DFT-PBE gives FeCl₃ (Pm3̄m, cubic) (2 GPa) a maximum local spin moment of 3.563 μ_B. In the lab, FeCl3 (rhombohedral) at ambient pressure shows an ordered moment of 4.3 μB (for Fe, neutron diffraction).